Computed values

When non-crystalline Ta₄₀W₃₅Si₂₅ (without spin) is calculated with PBEsol on rescaled r2SCAN cells (remark: not checked against measurements; a learned potential made the glass), the density is 14.89 g/cm³.
We ran rev-vdW-DF2 on solid Fe(tmeda)(hfac)2 (molecular crystal, space group P21/c, 4 formula units per primitive cell) and found that its density is 1.771 g/cm³ and its lattice constant along the unique axis is 10.335 Å.
We ran DFT (PBEsol) on randomly placed Si atoms on Ni sites in Ni2Si in Pnma (6.2 per 100 lattice sites, or 9% of the Ni sites) and found that its density is 7.14 g/cm³ and its volume change from the perfect crystal with as many sites (uncertain by 0.5 points or more) is 2.4 %.
We ran r2SCAN+rVV10 on tetragonal (P42/nmc) Hf0.5Zr0.5O2 with La on 12.5% of the cation sites, Ce on 6.25% of the cation sites and compensating vacancies on 3.12% of the O sites (stress-free, one quasi-random Hf13Zr13La4Ce2O62 cell) (remark: the tetragonal cell is distorted, and is tetragonal only on average) and found that its density is 7.912 g/cm³ and its effective polar phonon frequency is 246 cm-1.
When ZrO₂, tetragonal, S.G. P42/nmc, cation sites 3.12% Sr and 3.12% Mo (stress-free, one quasi-random Zr30SrMoO64 cell) is calculated with r2SCAN+rVV10, the density is 6.027 g/cm³ and the effective polar phonon frequency is 228 cm-1.
When monoclinic HfO₂ of space group P21/c doped with Y (6.25% of cation sites) and Si (3.12% of cation sites), compensated by vacancies on 1.56% of O sites (stress-free, one quasi-random Hf29Y2SiO63 cell) is calculated with r2SCAN+rVV10, the density is 9.565 g/cm³ and the effective polar phonon frequency is 341 cm-1.
We ran r2SCAN+rVV10 on Ca and Si co-doped wurtzite Al₀.₆₇Sc₀.₃₃N (2.08% and 2.08% of cation sites, respectively) (stress-free, one quasi-random Al30Sc16SiCaN48 cell) and found that its density is 3.385 g/cm³, its effective polar phonon frequency (perpendicular to c) is 606 cm-1 and its effective polar phonon frequency (along c) is 490 cm-1.
We ran r2SCAN+rVV10 on Hf₀.₅Zr₀.₅O₂ with the monoclinic P21/c structure, Zn acceptors on 3.12% of the cation sublattice, O-site vacancies (1.56%) providing charge compensation (clamped to the polar phase's (001) plane at -2% biaxial strain, in its own lowest orientation, one quasi-random Zr16Hf15ZnO63 cell) and found that its density is 8.040 g/cm³ and its effective polar phonon frequency is 364 cm-1.